DFT results

## Si(100)-(2×1):H with one H bonded to each Si of every dimer, band of the bend of SiH bonded to three Si (2 modes per cell) at the reacting site before the step Si-H* + Hf(NEtMe)4 → Si-NEtMe* + HfH(NEtMe)3, cell area 1.2 nm²
r2SCAN+rVV10 results
remark: not checked against measurements; this method's intensities are noisy on Si and Ge, and weak ones by twofold or more
infrared intensity (per cell, field normal to the surface): 0.9 km/mol